Calculated properties

## surface-bound cyclo-CH(CH3)CH2CH2CH2CH2 on Si-terminated, (210)-oriented HfSi (unit cell with b < c < a)
rev-vdW-DF2 results
remark: this method missed its lab check on binding energies
harmonic Gibbs free energy of adsorption at 10 Pa and 200 °C: 0.57 eV
harmonic Gibbs free energy of adsorption at 10 Pa and 300 °C: 0.83 eV
harmonic Gibbs free energy of adsorption at 10 Pa and 400 °C: 1.08 eV

## the reaction MoCp2Cl2* → Mo(cyclo[CCHCHCHCH])CpCl2* + H* on Mo(110) precovered with 11.4 H per nm², 1.75 nm² cell
r2SCAN+rVV10//rev-vdW-DF2 results
remark: the same calculation in rev-vdW-DF2 missed its lab check on clean surfaces' barriers; any barrier to entering the layer is left out
apparent activation barrier, referenced to the gas-phase reactant: -1.60 eV

## GaF3(01-12) at its fivefold site, ligand transfer F* + BCl3 → Cl* + BFCl2, which hands Cl to a top Ga atom (originally bonded to 5 F; already with 2 Cl in place of as many F), 2.01 nm² cell
r2SCAN+rVV10 results
remark: not checked against measurements
ΔE_ads before reaction (negative if bound): -1.23 eV

## α-cristobalite SiO2 (101) bearing 2.4 Me3SiO groups/nm² and 2.4 OH/nm², reaction O-H* + WF6 → O-WF5* + HF (first ligand exchange), simulation cell of area 1.63 nm²
r2SCAN+rVV10 results
remark: this method missed its lab check on barriers
ΔE‡ relative to the adsorbed reactants: 0.95 eV
E_TS relative to the separated reactants: 0.59 eV
activation barrier for the reverse reaction, starting from the adsorbed products: 0.96 eV
overall energy barrier including desorption (largest rise from any state to a subsequent one): 0.95 eV

## In-Ga-Zn oxide (amorphous, 1:1:2 metal atomic ratio), O atom (bonded to 1 In, 2 Ga and 1 Zn; 3.16 Å from the defect) at interstitial H (charge -1; as a hydroxyl; nearest metals Zn at 2.5 Å, Ga at 2.5 Å, Zn at 2.6 Å, Ga at 2.7 Å and Zn at 2.8 Å)
r²SCAN results
remark: such values missed their lab check; a learned potential made the glass; metals trap two of the electrons, and in HSE06 such forms are almost never as stable as charge +1; includes a lasting rearrangement of the glass
¹⁷O C_Q: -2.71 MHz
η (EFG): 0.83

## HfZrO4 [Pc], N on O's site next to Sc on Hf's site, polar orthorhombic phase, Hf and Zr in alternate (001) planes, charge +3, at a 3-fold site of O, C1 symmetry, atom: the defect's N, with 2 O, 1 Sc and 1 Hf as neighbours
r²SCAN results
on-site force constant along the stiffest axis (all other atoms fixed): 43.5 eV/Å²
on-site force constant along the intermediate principal axis (all other atoms fixed): 27.0 eV/Å²
smallest eigenvalue of the on-site force-constant matrix with all other atoms held fixed: 8.69 eV/Å²

## Ca single atom on a free-standing 1H-MoSe2 monolayer with a single O-for-Se substitution in the top Se layer, at its adsorption site for approach from above, sheet supercell of 81 atoms
r2SCAN+rVV10 results
highest occupied molecular orbital (HOMO) energy with respect to the vacuum on the atom's side of the sheet: -3.55 eV
LUMO level, with the atom-side vacuum level as zero: -3.37 eV

## dicobalt hexacarbonyl tert-butylacetylene adsorbed on bare GaAs(110), 0.74 intact molecules per nm²
rev-vdW-DF2//r2SCAN+rVV10 results
remark: the same calculation in r2SCAN+rVV10 missed its lab check
adsorbate binding energy E_b (more negative = stronger binding): -0.67 eV

## zircon-type hafnium orthosilicate, interstitial Au (Au(i)) diffusion, path: the lowest for long-range travel along one line, charge +1
HSE results
remark: not checked against measurements
lowest eigenvalue of the saddle-point elastic dipole tensor relative to the orientation-averaged ground state (positive for lattice expansion): -2.5 eV
ΔP_2 (ΔP_1 ≤ ΔP_2 ≤ ΔP_3), principal values of the saddle-point elastic dipole minus the orientation-averaged ground-state dipole, positive = expansive: -1.3 eV
highest principal value of the activation elastic dipole tensor (saddle point minus orientation-averaged ground state, positive for expansion): 2.5 eV

## cubic Sc2O3 [Ia-3], N on O's site next to a vacancy of Sc, in its lowest form at each charge
DD-r2SCAN results
remark: not checked against measurements
relaxation volume for q = +4, E_F at the VBM: 10.7 Å^3
charge-state +4 relaxation volume, Fermi level pinned to the conduction band edge: 15.9 Å^3
minimum dE_f/dε over defect orientations for biaxial tensile strain in the (001) plane, q = +4, E_F at the VBM: -182 meV/%
maximum dE_f/dε over defect orientations for biaxial tensile strain in the (001) plane, q = +4, E_F at the VBM: -107 meV/%
lowest slope of formation energy vs. tensile strain among defect orientations, uniaxial stress along [110], charge +4, Fermi level at the valence band maximum: -135 meV/%
maximum strain derivative of the defect formation energy over orientations, uniaxial tension along [110], charge state +4, Fermi level at the VBM: -6 meV/%

## (001)Si/SiO2 structure (model no. 3), O atom (bonded to 2 Si at 1.62 to 1.64 Å with an angle of 140°; 4.1 Å from the defect's centre; 0.6 Å into the amorphous SiO2 from the interface) at a Si vacancy with added H (charge -1; 3.0 Å into the Si from the interface) in a stack
HSE results
remark: one small model of the interface; atoms move off their sites
ground-state intrinsic atomic orbital (IAO) charge on the oxygen atom: -0.90 e

## supported Bi cluster (6 atoms) on clean TiO2(110) in the rutile structure, before reaction with the surface
HSE06+D3(BJ)//r2SCAN+rVV10 results
remark: the same calculation in r2SCAN+rVV10 missed its lab check; the program warned about an electronic state; depends on the slab's thickness; the flat form isn't level
total energy difference, heaped or upright configuration minus flat-lying configuration: -0.77 eV

## β-Si3N4(0001):F,NH (6.0 and 6.0 nm⁻²), C atom (bonded to 3 H and Al; one of 2 alike) of intact adsorbed AlMe2Cl, surface coverage 0.67 nm⁻²
PBEsol ΔSCF on r2SCAN+rVV10 geometries results
remark: its lab check passed, but had no case like this
C 1s binding energy (referenced to the vacuum level of the adsorbate-free surface, calibrated to one measured line): 288.56 eV

## tetragonal polymorph of ZrO2 (P42/nmc) with 9.38% of its cation sites taken by Ga and 9.38% by V, fully relaxed, single Zr26Ga3V3O64 SQS
GGA-PBEsol results
remark: not checked against measurements; the tetragonal cell is distorted, and is tetragonal only on average
shortest pseudocubic lattice parameter: 5.033 Å
intermediate pseudocubic lattice constant: 5.048 Å
longest pseudocubic lattice constant: 5.257 Å

## amorphous indium gallium oxide with an atomic In:Ga ratio of 1:1, Ga atom (bonded to 4 O; 3.02 Å from the defect) at an O vacancy (charge +2; the missing O was bonded to 1 In and 2 Ga; nearest metals Ga at 2.1 Å, In at 2.3 Å, Ga at 2.4 Å, Ga at 3.0 Å and In at 3.5 Å)
LAK on r2SCAN geometries results
remark: such values missed their lab check; a learned potential made the glass
⁷¹Ga QCC (C_Q): 9.9 MHz

## tungsten mononitride [Pm-3m], Ge interstitial (Ge(i))
r²SCAN results
net Bader charge of germanium: 2.21 e
Ge magnetic moment: 0 Bohr magnetons
defect relaxation volume: 11.0 Å^3
shortest Ge-N interatomic distance: 1.95 Å

## amorphous In-Ga-Zn oxide (In:Ga:Zn = 2:3:1), O atom (bonded to 2 In, 1 Ga and 1 Zn at 1.89 to 2.24 Å), defect-free, quenched sample 4
r²SCAN results
remark: such values missed their lab check; a learned potential made the glass
¹⁷O C_Q: 2.96 MHz
η (EFG): 0.89

## gold [Fm-3m], freestanding (111) thin film (t = 1.19 nm), slab of 5 atomic layers, ordered Cl adlayer (6.8 atoms/nm²) on the top surface, 300 K, transport along [1-21]
r²SCAN results
remark: not checked against measurements; the adsorbed atoms are so close that they probably repel and overlap
Sharvin conductance per unit width: 11.4 G₀/nm
ballistic electrical conductance divided by cross-section area: 0.742 ×10¹⁵ S/m²
conductance per unit cross section relative to bulk in the ballistic limit: 0.857
fraction of bulk conductivity at the same constant scattering time: 0.670
ballistic conductance normalized to the clean-film value in the same crystallographic direction: 0.861

## PtAl2 [Fm-3m], Bi on Al's site, rich limits set by the pure elements or spontaneous vacancies, ignoring other compounds
optB86b-vdW on r2SCAN geometries results
remark: not checked against measurements
Bi impurity formation energy in the Pt-rich limit, referenced to bulk Bi: 0.57 eV
Bi impurity formation energy in the Al-rich limit, referenced to bulk Bi: 1.89 eV

## vapor-phase exchange reaction [Ir(acac)(cod)] + BCl3 → [Ir(cod)Cl] + BCl2OC(CH3)(CHC(CH3)(O)), acac: acetylacetonate, cod: 1,5-cyclooctadiene
r2SCAN-D4//ωB97X-D3(BJ) results
remark: not checked against measurements
heat of reaction ΔH at 298 K: -23.5 kJ/mol

## gaseous Zn(OEt)2, name: diethoxozinc
binary-encounter-Bethe (BEB) theory on G0W0 levels//ωB97X-D3(BJ) results
remark: not checked against measurements
Maxwell-averaged electron ionisation rate coefficient ⟨σv⟩ at T_e = 2 eV: 3.3e-16 m³/s
Maxwell-averaged electron ionisation rate coefficient ⟨σv⟩ at T_e = 3 eV: 2.9e-15 m³/s
Maxwell-averaged electron ionisation rate coefficient ⟨σv⟩ at T_e = 5 eV: 2e-14 m³/s
Maxwell-averaged electron ionisation rate coefficient ⟨σv⟩ at T_e = 10 eV: 1.1e-13 m³/s

## disilicon dinitride oxide, lattice Si atom given an initial recoil energy, in sinoite (c < b < a), an atom bonded to 3 N and 1 O in a 200-atom cell at 0 K, recoiling along [-0.32 1 -0.84], 36° off-bond, 1.0 Å from the O atom 3.6 Å ahead
r2SCAN molecular dynamics results
max. KE of any other atom (E_PKA = 32.6 eV): 5.8 eV
max. KE of any other atom (E_PKA = 35.7 eV): 6.2 eV
max. KE of any other atom (E_PKA = 42.8 eV): 7.0 eV
max. KE of any other atom (E_PKA = 51.4 eV): 7.8 eV
max. KE of any other atom (E_PKA = 56.3 eV): 8.2 eV
max. KE of any other atom (E_PKA = 61.6 eV): 8.6 eV

## tetragonal polymorph of HfO2 (P42/nmc) with 6.25% of its cation sites taken by Sc and 6.25% by V, fully relaxed, single Hf28Sc2V2O64 SQS
r2SCAN+rVV10 results
remark: the tetragonal cell is distorted, and is tetragonal only on average
volume per cation: 32.99 Å^3

## zinc-blende GeSi [F-43m], S on Ge's site, ordered model, neutral, 1e20 defects/cm³
PBEsol (partly with r2SCAN force constants) + T-matrix and Boltzmann transport results
remark: the same calculation in r2SCAN missed its lab check; rough, as its electronic state depends on the k-points; the real, disordered material conducts heat much less well; the force constants are rough
mean phonon-defect scattering rate at 0.5 THz (mass perturbation only): 0.0037 ns⁻¹
mean phonon-defect scattering rate at 1 THz (mass perturbation only): 0.061 ns⁻¹
mean phonon-defect scattering rate at 1.5 THz (mass perturbation only): 0.33 ns⁻¹
mean phonon-defect scattering rate at 2 THz (mass perturbation only): 1.4 ns⁻¹
mean phonon-defect scattering rate at 3 THz (mass perturbation only): 18 ns⁻¹
mean phonon-defect scattering rate at 4 THz (mass perturbation only): 42 ns⁻¹